First-principles data

When Ba4GdSbO8 (Cmmm) is calculated with r2SCAN meta-GGA, the mean Bader atomic volume of barium is 24.6 Å³, the mean Bader atomic volume of gadolinium is 13.6 Å³, the mean Bader atomic volume of antimony is 8.8 Å³ and the mean Bader atomic volume of oxygen is 15.2 Å³.

We ran r²SCAN+rVV10 on C18H8Ag3N3O3 (No. 15) and found that its n(Ag 4d) per atom summed over filled states is 9.8, its occupied Ag 4d band centre relative to the VBM is -2.65 eV, its n(C 2p) per atom summed over filled states is 2.8, its occupied C 2p band centre relative to the VBM is -5.00 eV, its n(O 2p) per atom summed over filled states is 4.5 and its occupied O 2p band centre relative to the VBM is -3.63 eV.

We ran r2SCAN meta-GGA on intermetallic MnPd2Au3 (No. 70) and found that its E_form is -0.25 eV atom⁻¹.

We ran r2SCAN meta-GGA on intermetallic Ca3AuGa3 (No. 12) and found that its energy width ΔE of the hyperbolic window is 0.00 eV and its average interband dielectric loss factor ε″ over the 800–2500 nm band is 29.